DFT-r2SCAN predicts that an YSn<sub>3</sub>/ZnO(0001) Schottky contact has an interface energy of -1.84 J/m².
r2SCAN with HSE06 band edges predicts that crystalline Zr3Mo on amorphous HfO2 with 2 O/nm² between them (remark: a learned potential made the glass; doubtful) has a hole barrier of 4.446 eV.
DFT-r2SCAN gives K on AlGaN2(0001) an interface energy of 1.67 J/m².
r2SCAN+rVV10 with HSE06 band edges gives an orthorhombic Co<sub>2</sub>Si(001)/cubic RuSi(100) stack (remark: this method failed a lab check: a barrier's change between two metals on one substrate) an electron barrier of 0.43 eV and a hole barrier of 0.27 eV.
r2SCAN+rVV10 predicts that monoclinic LaNbO<sub>4</sub>(010) on a tetragonal Ga<sub>2</sub>AsP(100) [zincblende (110)] substrate has a work of separation of 0.63 J/m², a shortest distance across of 2.01 Å and an interface dipole of -1.06 eV.
r2SCAN+rVV10 with HSE06 band edges gives the tetragonal HfO<sub>2</sub>(001)/orthorhombic BaTiO<sub>3</sub>(100) interface a valence offset (film less substrate) of -0.83 eV and a conduction offset (film less substrate) of 1.96 eV.
r2SCAN+rVV10 with HSE06 band edges gives Fm-3m PbSe(100) on Fm-3m NiO(100) a valence offset (film less substrate) of 1.16 eV.
r2SCAN+rVV10 gives hexagonal Co(0001) on a hexagonal InGaO<sub>3</sub>(0001) substrate a shortest distance across of 1.89 Å and an interface dipole of -0.81 eV.